First-principles data

Compound, Symmetry, Case, Method, Result
Sr6MgAg, I4/mmm, "(100) surface, 8.6 Å film", HSE06, D(E) averaged from about 0.2 eV below to about 0.2 eV above E_F 0.994 states/eV per atom
rubidium chloride (RbCl), R3m, "substitutional cesium on the rubidium site (site 1 of 2), 1 in every 14 substituted", r²SCAN+D4, substitutional energy 0.0 eV